{"compound": "Ag₂PdMg₄", "space_group": "R-3m", "system": "Ag-site Hg (Hg(Ag)), 1 in 8", "method": "HSEsol", "electronic DOS in a window of about ±0.4 eV centered on the Fermi energy [states/eV per atom]": 0.274}
{"compound": "Zn₄CoZr", "space_group": "Pmma", "system": "Co-site Cu (Cu(Co)), 25% Cu", "method": "PBEsol", "electronic DOS in a window of about ±0.4 eV centered on the Fermi energy [states/eV per atom]": 0.485}
{"compound": "Sc₅Mg", "space_group": "P-6m2", "method": "r2SCAN+rVV10", "electronic DOS in a window of about ±0.4 eV centered on the Fermi energy [states/eV per atom]": 1.582}
{"compound": "In₅Cu₃Ni₂", "space_group": "Cm", "method": "PBEsol", "electronic DOS in a window of about ±0.4 eV centered on the Fermi energy [states/eV per atom]": 0.335}
{"compound": "Cr₃W₁₃", "space_group": "Amm2", "system": "W-site Hf (Hf(W)) (site 2 of 7), 1 in 26", "method": "HSE06", "electronic DOS in a window of about ±0.4 eV centered on the Fermi energy [states/eV per atom]": 0.333}
{"compound": "Ni₄Zr₃Si₂", "space_group": "P31m", "system": "neutral Ni vacancy (V(Ni)) (12-fold site), 27-atom cell", "method": "PBEsol", "electronic DOS in a window of about ±0.4 eV centered on the Fermi energy [states/eV per atom]": 0.782}
{"compound": "CaMg2Cu4", "space_group": "I4/mmm", "system": "neutral Cu vacancy, 28-atom cell", "method": "r2SCAN+D3(BJ)-ATM", "electronic DOS in a window of about ±0.4 eV centered on the Fermi energy [states/eV per atom]": 0.368}
{"compound": "TiCu2Al", "space_group": "P4mm", "system": "neutral Ti vacancy (site 1 of 3), 48-atom cell", "method": "r2SCAN+D3(BJ)", "electronic DOS in a window of about ±0.4 eV centered on the Fermi energy [states/eV per atom]": 0.377}
{"compound": "Ni₂PdIrSi₂", "space_group": "P4mm", "system": "neutral antisite Pd on the Ir sublattice (Pd(Ir)), 24-atom cell", "method": "HSE06", "electronic DOS in a window of about ±0.4 eV centered on the Fermi energy [states/eV per atom]": 0.210}
{"compound": "In₅TaTi₆", "space_group": "Cmmm", "system": "In-site Sn (Sn(In)) (site 1 of 3), 20% Sn", "method": "r²SCAN", "electronic DOS in a window of about ±0.4 eV centered on the Fermi energy [states/eV per atom]": 0.864}
{"compound": "Al₄CuAg₃La₂", "space_group": "P-4m2", "method": "HSE06", "electronic DOS in a window of about ±0.4 eV centered on the Fermi energy [states/eV per atom]": 0.515}
{"compound": "Rh₄YGe₂", "space_group": "P4₂/mnm", "method": "r²SCAN", "electronic DOS in a window of about ±0.4 eV centered on the Fermi energy [states/eV per atom]": 0.628}